Calculated properties

Formula & Space group & System & Functional & Remark & Energy of formation [eV per atom] & experimental value \\
\hline
CoNiPdPt & #119 & - & SOGGA & doubtful: it includes the strain energy of another functional's geometry & -0.02 & - \\
LaO$_2$TeY & #107 & - & rVV10 & doubtful: it includes the strain energy of another functional's geometry & -3.12 & - \\
Mg2HfTiP3N & C2/m & - & DFT (r2SCAN) & - & -0.89 & - \\
Ca2Zn11CuGe4 & I4/mmm & - & PET-OMat-S (machine-learned potential) & - & -0.17 & - \\
Hg3S2Se & P3m1 & - & WC & doubtful: it includes the strain energy of another functional's geometry & -0.29 & - \\
BiSb2Te4 & R-3m & sheet, 1 layer & HSE06+D3(BJ) & doubtful: it includes the strain energy of another functional's geometry & 0.03 & - \\
Co$_3$Ge$_4$La$_4$N$_4$Pd & #121 & - & DFT (r2SCAN) & - & -0.95 & - \\
In$_5$SrY$_4$ & #123 & - & rev-vdW-DF2 & doubtful: it includes the strain energy of another functional's geometry & -0.51 & - \\
Ag2B2SSe3 & C2 & - & hybrid DFT (HSE06) & - & -0.20 & - \\
Al$_2$B$_3$Ga$_2$InP$_8$ & #3 & - & MACE-MPA-0 (machine-learned potential) & - & -0.19 & - \\
As$_2$CaO$_8$Sr$_2$ & #166 & - & DFT-PBEsol & - & -2.35 & - \\
Hf2S3 & R-3 & - & DFT-PBEsol & - & -1.61 & - \\
LaAuIn & Pnma & - & hybrid DFT (HSE06) & doubtful: it includes the strain energy of another functional's geometry & -0.81 & - \\
Ge$_2$Nb$_3$SiTi$_3$ & #189 & - & DFT-PBEsol & - & -0.67 & - \\
Al$_4$AsGaP$_4$ & #8 & - & PET-OMat-S (machine-learned potential) & - & -0.56 & - \\
GeSb$_4$SnTe$_8$ & #6 & - & SCAN+rVV10 & doubtful: it includes the strain energy of another functional's geometry & -0.08 & - \\
Ga$_4$SSe$_2$Te & #10 & - & DFT (r2SCAN) & doubtful: it includes the strain energy of another functional's geometry & -0.62 & - \\
BaMg$_5$Pt$_2$ & #71 & - & DFT-PBEsol & - & -0.54 & - \\
Cu$_2$MgPd$_3$ & #164 & - & r2SCAN-L & doubtful: it includes the strain energy of another functional's geometry & -0.36 & - \\
Au$_3$Ca$_2$Sr & #123 & - & MS1 & doubtful: it includes the strain energy of another functional's geometry & -0.75 & - \\
Mo5Se8Te2 & Cm & - & PET-MAD-S 1.6+D3(BJ) (machine-learned potential) & - & -0.66 & - \\
S$_6$TiZr$_2$ & #12 & - & PET-MAD-S 1.6+D3(BJ) (machine-learned potential) & - & -1.78 & - \\
In$_2$Te$_5$ & #12 & - & DFT (LDA) & doubtful: it includes the strain energy of another functional's geometry & -0.16 & In2Te5 (phase not stated): formation enthalpy -45.8 kcal/mol (298 K) \\
Mg$_2$O$_3$Zn & #65 & - & hybrid DFT (HSE06) & - & -2.34 & - \\
C$_5$W$_3$Zr$_3$ & #8 & - & DFT-PBEsol & - & -0.54 & - \\
Al$_3$Co$_4$Ta & #139 & - & hybrid DFT (HSE06) & doubtful: it includes the strain energy of another functional's geometry & -0.49 & - \\
BaLaZn4 & P6/mmm & - & DFT (r2SCAN) & - & -0.32 & - \\
Li2ZrCoCu2Al3 & Amm2 & - & PET-OMat-S (machine-learned potential) & - & -0.25 & - \\
AlRh$_2$Sc$_3$ & #123 & - & hybrid DFT (HSE06) & doubtful: it includes the strain energy of another functional's geometry & -1.00 & - \\
Ge$_2$PtRh & #31 & - & DFT (LDA) & doubtful: it includes the strain energy of another functional's geometry & -0.59 & - \\
Ba$_6$S$_5$ & #12 & - & DFT-PBEsol & - & -1.90 & - \\
BiF$_{16}$Fe$_2$Sb$_3$ & #8 & - & hybrid DFT (HSE06) & - & -2.42 & - \\